First-principles data

monolayer of WSe2, one impact of a neutral 25 eV Kr atom, incident along the normal, on a line that passes 0.51 Å from Se at the top and 1.48 Å from W 1.7 Å below the top, slab at 0 K; r2SCAN molecular dynamics (remark: not checked against measurements; one trajectory, not a mean); kinetic energy of the scattered Kr: 2.72 eV; E_f/Ei of the scattered Kr: 10.9 %; θf (scattered Kr, from normal): 7 deg; angular deflection of the scattered krypton from its initial direction: 173 deg